| crystal | symmetry | theory | calculated band gap [eV] |
|---|---|---|---|
| Zr₁₂Sn₂RuTaO₃₂ | I4̄2m | HSE06 | 2.8 |
| LuAcSe₃ | Pnma | DD-r²SCANH with spin-orbit coupling | 3.2 |
| Be₁₁RhSe₁₂ | C2 | r²SCANh | 0.1 |
| Ca₁₅Sc(BO₃)(SeO₃)₁₅ | P1 | r²SCANh | 5.3 |
| TlPt₂Se₃ | P3̄m1 | HSE06 | 1.0 |
| ZrPt₂Sn₃ | P4̄m2 | HSE06 | 0.0 |
| Ce₂ThCmO₈ | P4/mmm | HSE06 | 1.6 |
| In₁₈WN₂₀ | P2₁/m | HSE06 | 1.0 |
| Hf2N2Te | P42/nmc | HSE06 | 2.0 |
| TlLa₃O₆ | R3̄ | HSE06 | 3.7 |
| EuCuSnGe24Si32P5 | P1 | r2SCAN | 0.1 |
| TaRu₃ | P6̄m2 | r2SCAN | 0.0 |
| MnGeO4 | I41md | HSE06 | 2.5 |
| LiCuNi₂V₂O₈ | C2/m | HSE06 | 2.8 |
| Y3In2Al3O12 | Ia-3d | HSE06 | 5.5 |
| MgIn₂Al₆As₈Te | Cmc2₁ | r2SCAN | 1.8 |
| Bi₃Mn₂SbSeS₇ | Cm | HSE06 | 1.8 |
| FrMgSb | P4/nmm | HSE06 | 1.4 |
| AsPO5 | C2/c | r²SCAN+rVV10 | 3.6 |
| Sr₃AlHO₄ | I4/mcm | HSE06 | 6.0 |
| Hf₅Ta₂N₁₀ | C2/m | r2SCAN | 0.8 |
| HgGaBS₄ | I4̄ | HSE06+D3 | 2.6 |
| Heusler Ru₂TiSn | - | HSE06 | 0.7 |
| PaVO₅ | Pnma | DD-r²SCANH with spin-orbit coupling | 5.3 |